{"compound": "tetragonal Sc3Au2Ga", "space_group": "P4/mmm, no. 123", "method": "DFT (r2SCAN)", "real part of the relative permittivity at 633 nm": -2.8, "absorptive part ε2 of the complex permittivity for 633 nm light": 15}
{"compound": "tetragonal Zr2IrGa2", "space_group": "P4/mbm, no. 127", "method": "DFT (r2SCAN)", "real part of the relative permittivity at 633 nm": 7.3, "absorptive part ε2 of the complex permittivity for 633 nm light": 19}
{"compound": "tetragonal LaNi2Zn4", "space_group": "P4_2/mnm, no. 136", "method": "DFT (r2SCAN)", "real part of the relative permittivity at 633 nm": -4.5, "absorptive part ε2 of the complex permittivity for 633 nm light": 22}
{"compound": "tetragonal Bi2PtO4", "space_group": "P4/ncc, no. 130", "method": "DFT (r2SCAN)", "real part of the relative permittivity at 633 nm": 6.7, "absorptive part ε2 of the complex permittivity for 633 nm light": 1.1}
{"compound": "tetragonal BaCuZnGe2", "space_group": "I-4m2, no. 119", "method": "DFT (r2SCAN)", "real part of the relative permittivity at 633 nm": 5.5, "absorptive part ε2 of the complex permittivity for 633 nm light": 17}
{"compound": "monoclinic Y3CuZn3", "space_group": "C2/m, no. 12", "method": "DFT (r2SCAN)", "real part of the relative permittivity at 633 nm": -8.0, "absorptive part ε2 of the complex permittivity for 633 nm light": 15}
{"compound": "tetragonal PtCuZn2", "space_group": "I4/mmm, no. 139", "method": "DFT (r2SCAN)", "real part of the relative permittivity at 633 nm": -13, "absorptive part ε2 of the complex permittivity for 633 nm light": 9.8}
{"compound": "Rh2Ga2Ge", "space_group": "P-3m1", "method": "DFT (r2SCAN)", "real part of the relative permittivity at 633 nm": 6.4, "absorptive part ε2 of the complex permittivity for 633 nm light": 19}
{"compound": "rhombohedral YNi8In3", "space_group": "R3m, no. 160", "method": "DFT (r2SCAN)", "real part of the relative permittivity at 633 nm": -9.5, "absorptive part ε2 of the complex permittivity for 633 nm light": 16}
{"compound": "orthorhombic NbGaAl", "space_group": "Cmcm, no. 63", "method": "DFT (r2SCAN)", "real part of the relative permittivity at 633 nm": 6.9, "absorptive part ε2 of the complex permittivity for 633 nm light": 17}
{"compound": "orthorhombic CaRu2Al10", "space_group": "Cmcm, no. 63", "method": "DFT (r2SCAN)", "real part of the relative permittivity at 633 nm": 13, "absorptive part ε2 of the complex permittivity for 633 nm light": 30}
{"compound": "orthorhombic Zr5RuRh2", "space_group": "Pbam, no. 55", "method": "DFT (r2SCAN)", "real part of the relative permittivity at 633 nm": -5.0, "absorptive part ε2 of the complex permittivity for 633 nm light": 26}
{"compound": "L12-ordered Mn3Ir", "method": "DFT (r2SCAN)", "real part of the relative permittivity at 633 nm": 4.3, "absorptive part ε2 of the complex permittivity for 633 nm light": 33}
{"compound": "orthorhombic Ca2PdGa5", "space_group": "Cmcm, no. 63", "method": "DFT (r2SCAN)", "real part of the relative permittivity at 633 nm": -4.4, "absorptive part ε2 of the complex permittivity for 633 nm light": 25}
{"compound": "monoclinic Hf3Au2Ga4", "space_group": "C2/m, no. 12", "method": "DFT (r2SCAN)", "real part of the relative permittivity at 633 nm": 4.3, "absorptive part ε2 of the complex permittivity for 633 nm light": 22}
{"compound": "Ca3Mg2Al7", "space_group": "R-3m", "method": "DFT (r2SCAN)", "real part of the relative permittivity at 633 nm": -6.1, "absorptive part ε2 of the complex permittivity for 633 nm light": 24}